First-principles data

When ordered Cs0.5K0.5C4N3 in Cm, no. 8 is calculated with GGA-PBEsol, the formation energy is 0.13 eV per atom. We ran HSE on Ni2AuTa in I4/mmm, no. 139 (remark: without LO-TO splitting) and found that its highest zone-center phonon frequency is 217 cm⁻¹.